Simulation summary

| Formula | Method | Most stable charge with Fermi level in mid gap [e] | Highest stable charge [e] | Lowest stable charge [e] |
|---|---|---|---|---|
| S on Se's site beside a vacancy of Se across the layer in free-standing monolayer 2H-WSe2 | HSE | 0.00 | 0.00 | -1 |